Simulation summary

We ran DFT-r2SCAN on an Ir_i center in monoclinic HfO2 (charge -1) and found that its net atomic charge from Bader analysis for one Hf atom 4.6 Å from the center of the defect is 2.64 e and its net atomic charge from Bader analysis for one Hf atom 4.8 Å from the center of the defect is 2.64 e.